DFT results

According to Slack's formula on r2SCAN's elastic constants, O$_{6}$Si$_{2}$Ti [C2/c, No. 15] has a lattice thermal conductivity at 300 K by Slack's formula of 12.3 W/(m K).
At the r²SCAN level, HgMg$_{3}$S$_{4}$ [Pmn2$_{1}$, No. 31] (temperature: 300) shows a lattice thermal conductivity along c at 300 K by the Boltzmann equation in r2SCAN of 4.21 W/(m K).
According to r2SCAN+U, KNiAsO4 [R-3] has a density of 3.81 g/cm³ and an energy above competing phases of -35 meV/atom.
According to r²SCAN, the (112) surface of La3Mg7Tl4 [C2/m] has a surface energy of 0.8 J/m².